a Si₀.₀₉₃₇₅Ge₀.₈₁₂₅Sn₀.₀₉₃₇₅/GaAs heterostructure, pseudomorphic on GaAs(110) was studied in HSE06+SOC, where its valence-band offset (Si₀.₀₉₃₇₅Ge₀.₈₁₂₅Sn₀.₀₉₃₇₅ minus GaAs) equals 0.703 eV, its calculated energy gap of Si₀.₀₉₃₇₅Ge₀.₈₁₂₅Sn₀.₀₉₃₇₅ equals 0.507 eV and its calculated energy gap of GaAs equals 1.30 eV.

a LaₓY₁₋ₓScO₃ (x = 0.5)/CaHfₓGe₁₋ₓO₃ (x = 0.75) heterostructure, pseudomorphic on SrTiO₃(001) was studied in a dielectric-dependent hybrid+SOC, where its valence-band offset (La₀.₅Y₀.₅ScO₃ minus CaHf₀.₇₅Ge₀.₂₅O₃) equals 0.507 eV, its calculated energy gap of La₀.₅Y₀.₅ScO₃ equals 6.37 eV and its calculated energy gap of CaHf₀.₇₅Ge₀.₂₅O₃ equals 6.53 eV.

Within HSE06+SOC, a GaP₁₋ₓSbₓ (x = 0.375)/ZnₓCd₁₋ₓSe (x = 0.8125) heterostructure, pseudomorphic on Ge(110) is found to have a valence-band offset (GaP₀.₆₂₅Sb₀.₃₇₅ minus Zn₀.₈₁₂₅Cd₀.₁₈₇₅Se) of 1.10 eV and a calculated energy gap of Zn₀.₈₁₂₅Cd₀.₁₈₇₅Se of 2.07 eV.

a ZnS₁₋ₓSeₓ (x = 0.6875)/InₓGa₁₋ₓP (x = 0.625) heterostructure, pseudomorphic on Ge(110) was studied in HSE06+SOC, where its valence-band offset (ZnS₀.₃₁₂₅Se₀.₆₈₇₅ minus In₀.₆₂₅Ga₀.₃₇₅P) equals -0.633 eV, its calculated energy gap of ZnS₀.₃₁₂₅Se₀.₆₈₇₅ equals 2.38 eV and its calculated energy gap of In₀.₆₂₅Ga₀.₃₇₅P equals 1.76 eV.

an AlₓGa₁₋ₓN (x = 0.1875)/AlₓGa₁₋ₓN (x = 0.3125) heterostructure, pseudomorphic on Al₀.₁₈₇₅Ga₀.₈₁₂₅N(0001) was studied in HSE06+SOC (remark: this method failed a lab check: barrier for holes), where its valence-band offset (Al₀.₁₈₇₅Ga₀.₈₁₂₅N minus Al₀.₃₁₂₅Ga₀.₆₈₇₅N) equals 0.120 eV.

Within a dielectric-dependent hybrid+SOC, SrTiO3/PbSn0.5Ti0.5O3 on SrTiO3(001) is found to have a valence-band offset (SrTiO₃ minus PbSn₀.₅Ti₀.₅O₃) of -0.685 eV, a calculated energy gap of SrTiO₃ of 3.45 eV and a calculated energy gap of PbSn₀.₅Ti₀.₅O₃ of 3.08 eV.

β-AlGaO3/β-Al1.5Ga0.5O3 on β-AlGaO3(010) was studied in a dielectric-dependent hybrid+SOC (remark: this method failed a lab check: barrier for holes), where its valence-band offset (β-AlGaO₃ minus β-Al₁.₅Ga₀.₅O₃) equals 0.115 eV.

a SrSnO₃/Ba₀.₅Sr₀.₅Zr₀.₇₅Sn₀.₂₅O₃ heterostructure, pseudomorphic on SrHf₀.₇₅Ti₀.₂₅O₃(001) was studied in a dielectric-dependent hybrid+SOC, where its valence-band offset (SrSnO₃ minus Ba₀.₅Sr₀.₅Zr₀.₇₅Sn₀.₂₅O₃) equals -0.104 eV, its calculated energy gap of SrSnO₃ equals 4.30 eV and its calculated energy gap of Ba₀.₅Sr₀.₅Zr₀.₇₅Sn₀.₂₅O₃ equals 6.15 eV.